tetragonal Ni1 O5 Sr2 Tl1 (space group P4/mmm, No. 123) by DFT (r2SCAN) -> magnetic moment per atom 0.0 μB per atom
orthorhombic Na1 O3 Tc1 (space group Pnma, No. 62) by DFT (r2SCAN) -> incompressibility 146 GPa
sulvanite-type Cu3TaS4 by DFT (r2SCAN) -> volumetric mass density 5.01 g/cm³, E_coh 4.65 eV atom⁻¹
tetragonal Cl2 Gd2 H1 N1 (space group P-4m2, No. 115) by DFT-PBE -> ΔHf -1.7 eV atom⁻¹
RuIrO4 (space group Cmmm) by DFT (r2SCAN) -> volume per atom 11 A^3/atom
K2TlLu3O6 (space group C2/m) by hybrid DFT (HSE06) -> calculated VBM–CBM gap 3.9 eV
Li2Mn3O6 (space group C2/m) by DFT (r2SCAN) -> calculated VBM–CBM gap 1.0 eV
rhombohedral Bi2 Ga1 O6 Sc1 (space group R3, No. 146) by r2SCAN+rVV10 -> ΔHf -2.2 eV atom⁻¹
NaLiS (space group P4/nmm) by DFT-PBE -> ΔHf -1.2 eV atom⁻¹
orthorhombic Fe3 Li2 O8 V1 (space group Amm2, No. 38) by hybrid DFT (HSE06) -> volume per atom 11 A^3/atom
rhombohedral Bi1 Mg1 (space group R-3m, No. 166) by r2SCAN+rVV10 -> incompressibility 41 GPa
orthorhombic Cu1 P1 S1 (space group Pnma, No. 62) by hybrid DFT (HSE06) -> calculated minimum vertical gap between the valence and conduction bands 0.72 eV, volumetric mass density 3.98 g/cm³, signed distance to the hull of all other phases (positive above) 20 meV per atom
LaGeO2N (space group P212121) by DFT-PBE -> ΔHf -1.9 eV atom⁻¹
cubic Be1 Nb1 Ru2 (space group Fm-3m, No. 225) by DFT (r2SCAN) -> volumetric mass density 9.34 g/cm³, E_coh 6.05 eV atom⁻¹, Fermi-level density of states 0.69 per eV per atom
Na3VSe4 (space group P-421c) by DFT-PBE -> ΔHf -0.9 eV atom⁻¹
LiCu2RhCl6 (space group C2) by r2SCAN+rVV10 -> volume per atom 19 A^3/atom